DFT results

alpha-quartz silica (P3₂21), Cu dopant on a Si site, charge -1, spin 1, about C2 symmetry, nucleus: O with 1 Si at 1.59 Å and 1 Cu at 1.82 Å, 1.82 Å from the atom with the most spin, mean of 2 alike; r2SCAN on HSE06 geometries (remark: in a test radical the isotropic part was over 25% off the all-electron value); isotropic ¹⁷O hyperfine constant A_iso -36.9 MHz; b(¹⁷O) in A∥ = a + 2b -17.2 MHz